First-principles data

compound, system, theory, remark, polycrystalline bulk modulus in the Hill approximation [GPa], "isotropic aggregate shear modulus, (GV + GR)/2 [GPa]"
polar orthorhombic (Pca21) ZrO2 with Co on 9.38% of the cation sites and compensating vacancies on 4.69% of the O sites, "stress-free, one quasi-random Zr29Co3O61 cell", r2SCAN+rVV10, not checked against measurements, 200, 83
polar orthorhombic (Pca21) Hf0.5Zr0.5O2 with Sn on 6.25% of the cation sites, "σ = 0, single SQS configuration, Hf15Zr15Sn2O64", HSE06, not checked against measurements, 184, 107
orthorhombic Pca2_1 Hf0.5Zr0.5O2 with Al and Ga on 6.25% and 6.25% of the cation sites and compensating V_O on 3.12% of the O sites, "σ = 0, single SQS configuration, Hf14Zr14Al2Ga2O62", LDA, not checked against measurements, 201, 80
orthorhombic Pca2_1 HfO2 with Gd and Ce on 6.25% and 3.12% of the cation sites and compensating V_O on 1.56% of the O sites, "σ = 0, single SQS configuration, Hf29Gd2CeO63", r²SCAN, not checked against measurements, 209, 104
polar Pca2₁ phase of Hf0.5Zr0.5O2 with 18.8 cat.% La and compensating vacancies on 4.69% of O sites, "σ = 0, single SQS configuration, Hf13Zr13La6O61", r2SCAN+rVV10, not checked against measurements; the polar phase is strongly distorted, 193, 79
"polar orthorhombic (Pca21) HfO2 with Y on 3.12% of the cation sites, Sc on 3.12% of the cation sites and compensating vacancies on 1.56% of the O sites", "stress-free, one quasi-random Hf30YScO63 cell", HSE06, not checked against measurements, 215, 110
polar orthorhombic (Pca21) HfO2 with Pb on 9.38% of the cation sites and compensating vacancies on 4.69% of the O sites, "stress-free, one quasi-random Hf29Pb3O61 cell", LDA, not checked against measurements, 178, 94
polar orthorhombic (Pca21) HfO2 with La on 3.12% of the cation sites and F on 1.56% of the anion sites, "stress-free, one quasi-random Hf31LaO63F cell", r²SCAN, not checked against measurements, 215, 113
polar orthorhombic (Pca21) Hf0.5Zr0.5O2 with N on 9.38% of the anion sites and compensating vacancies on 4.69% of the O sites, "stress-free, one quasi-random Hf16Zr16O55N6 cell", LDA, not checked against measurements; the polar phase is strongly distorted; a more distorted form of the stress-free polar phase is lower, 230, 93
Al-doped monoclinic ZrO2 (P21/c) with Al on 12.5% of cation sites and charge-compensating vacancies on 3.12% of O sites, "σ = 0, single SQS configuration, Zr28Al4O62", r2SCAN+rVV10, not checked against measurements, 172, 87
polar orthorhombic (Pca21) HfO2 with Ce on 25% of the cation sites, "σ = 0, single SQS configuration, Hf24Ce8O64", HSE06, not checked against measurements, 209, 96
"Mg/Nb co-substituted Pca2₁ ZrO2 (Mg on 3.12% of cation sites, Nb on 6.25% of cation sites)", "σ = 0, single SQS configuration, Zr29Nb2MgO64", HSE06, not checked against measurements, 194, 104